Computed values

We ran r2SCAN+rVV10 on Ba2CeUS6 (#14) and found that its formation energy from the elements is -2.2 eV/atom.
When Ni2Pt8Au (C2/m) is calculated with r2SCAN, the formation energy from the elements is 0.0 eV/atom.
We ran r2SCAN+rVV10 on C8H8Br2O (#4) and found that its formation energy from the elements is -0.1 eV/atom.
When NbMnP (#11) is calculated with r2SCAN, the formation energy from the elements is -0.8 eV/atom.
We ran r2SCAN on Nb2RuAu (#139) and found that its formation energy from the elements is -0.2 eV/atom.
We ran r2SCAN on Y3PdZn3Si2 (#189) and found that its formation energy from the elements is -0.7 eV/atom.
We ran r2SCAN on K2RaAm2O7 (I4/mmm) and found that its formation energy from the elements is -2.5 eV/atom.
We ran r2SCAN on Sc4HfZn5 (P4/mmm) and found that its formation energy from the elements is -0.4 eV/atom.
We ran r2SCAN on Cu2Cr3TaS8 (Pmna) and found that its formation energy from the elements is -1.0 eV/atom.
We ran r2SCAN on LaAg5Al2 (Immm) and found that its formation energy from the elements is -0.2 eV/atom.
We ran r2SCAN on Ti6Ga2Al (P-62m) and found that its formation energy from the elements is -0.3 eV/atom.
We ran r2SCAN on Rb2MnMoN4 (#5) and found that its formation energy from the elements is -0.5 eV/atom.
When C6H14Cr3N2O10 (#2) is calculated with r2SCAN+U+rVV10, the formation energy from the elements is -0.7 eV/atom.
When Cs2LaGaCl6 (#225) is calculated with r2SCAN+rVV10, the formation energy from the elements is -2.2 eV/atom.
We ran r2SCAN on V2WSi6 (#21) and found that its formation energy from the elements is -0.4 eV/atom.
When BaCa2LaIr (#123) is calculated with r2SCAN, the formation energy from the elements is -0.3 eV/atom.
When Zr2TaC3 (#62) is calculated with r2SCAN, the formation energy from the elements is -0.9 eV/atom.
When KHgCl3 (#12) is calculated with r2SCAN+rVV10, the formation energy from the elements is -1.4 eV/atom. Measurements on KHgCl3 (phase not stated) find a formation enthalpy of -671.1 kJ/mol, or -1.391 eV/atom.
We ran r2SCAN on HfPd6Au2 (C2/m) and found that its formation energy from the elements is -0.4 eV/atom.
When CuTcO4Br (#12) is calculated with r2SCAN+U, the formation energy from the elements is -1.2 eV/atom.
When SrCa3Ni (P-1) is calculated with r2SCAN+rVV10, the formation energy from the elements is 0.0 eV/atom.
We ran r2SCAN+U on Ac3Al2TiO9 (#12) and found that its formation energy from the elements is -3.6 eV/atom.
When K2UO2I4 (#12) is calculated with r2SCAN+rVV10, the formation energy from the elements is -1.9 eV/atom.
We ran r2SCAN+U on Sr2TbCu2GaO7 (#46) and found that its formation energy from the elements is -2.4 eV/atom.